At the DFT (r2SCAN) level, LiY12Co6 [Im-3] shows a width of the spectral range with hyperbolic behavior of 0.00 eV, a C* of 3, a L* colour parameter of 78.1, an a* (CIE 1976 L*a*b*) of 2, a b* component in CIE L*a*b* color space of -2 and a lowest plasma energy Ep over electric-field directions of 1.59 eV.
According to DFT (r2SCAN), Ba2TmCu3O7 [Pmmm] has a width of the spectral range with hyperbolic behavior of 0.33 eV, a C* of 6, a L* colour parameter of 51.2, an a* (CIE 1976 L*a*b*) of 5, a b* component in CIE L*a*b* color space of 3 and a lowest plasma energy Ep over electric-field directions of 0.65 eV.
According to DFT (r2SCAN), MgPd2Si [Cmcm] has a width of the spectral range with hyperbolic behavior of 0.00 eV, a C* of 5, a L* colour parameter of 80, an a* (CIE 1976 L*a*b*) of 1, a b* component in CIE L*a*b* color space of 5 and a lowest plasma energy Ep over electric-field directions of 4.35 eV.
At the DFT (r2SCAN) level, Zr5Sn3O [P63/mcm] shows a width of the spectral range with hyperbolic behavior of 0.00 eV, a C* of 2, a L* colour parameter of 74.9, an a* (CIE 1976 L*a*b*) of 2, a b* component in CIE L*a*b* color space of 1 and a lowest plasma energy Ep over electric-field directions of 2.19 eV.
According to DFT (r2SCAN), Nb4SnC2 [Cmcm] has a width of the spectral range with hyperbolic behavior of 0.00 eV, a C* of 7, a L* colour parameter of 78, an a* (CIE 1976 L*a*b*) of 0.00, a b* component in CIE L*a*b* color space of 7 and a lowest plasma energy Ep over electric-field directions of 2.82 eV.
At the DFT (r2SCAN) level, Pd16B3 [C2/c] shows a width of the spectral range with hyperbolic behavior of 0.00 eV, a C* of 5, a L* colour parameter of 81, an a* (CIE 1976 L*a*b*) of 0.00, a b* component in CIE L*a*b* color space of 5 and a lowest plasma energy Ep over electric-field directions of 4.54 eV.
According to DFT (r2SCAN), LaIr5 [P6/mmm] has a width of the spectral range with hyperbolic behavior of 0.00 eV, a C* of 5, a L* colour parameter of 85, an a* (CIE 1976 L*a*b*) of -1, a b* component in CIE L*a*b* color space of 5 and a lowest plasma energy Ep over electric-field directions of 4.64 eV.
At the DFT (r2SCAN) level, W3Mn20C6 [R-3m] shows a width of the spectral range with hyperbolic behavior of 0.00 eV, a C* of 2, a L* colour parameter of 80.1, an a* (CIE 1976 L*a*b*) of -1, a b* component in CIE L*a*b* color space of 2 and a lowest plasma energy Ep over electric-field directions of 1.20 eV.
At the DFT (r2SCAN) level, KCuMnSe3 [P21/m] shows a width of the spectral range with hyperbolic behavior of 0.00 eV, a C* of 5, a L* colour parameter of 59, an a* (CIE 1976 L*a*b*) of -5, a b* component in CIE L*a*b* color space of 0.0 and a lowest plasma energy Ep over electric-field directions of 0.53 eV.
According to DFT (r2SCAN), Ni7GaAs2 [I4/mmm] has a width of the spectral range with hyperbolic behavior of 0.00 eV, a C* of 11, a L* colour parameter of 83, an a* (CIE 1976 L*a*b*) of -2, a b* component in CIE L*a*b* color space of 11 and a lowest plasma energy Ep over electric-field directions of 3.98 eV.
According to DFT (r2SCAN), Fe4Pt5 [I4/mmm] has a width of the spectral range with hyperbolic behavior of 0.00 eV, a C* of 2, a L* colour parameter of 84, an a* (CIE 1976 L*a*b*) of 1, a b* component in CIE L*a*b* color space of 1 and a lowest plasma energy Ep over electric-field directions of 5.20 eV.
At the DFT (r2SCAN) level, Zr3N [R-3c] shows a width of the spectral range with hyperbolic behavior of 0.00 eV, a C* of 4, a L* colour parameter of 78, an a* (CIE 1976 L*a*b*) of 1, a b* component in CIE L*a*b* color space of 4 and a lowest plasma energy Ep over electric-field directions of 2.73 eV.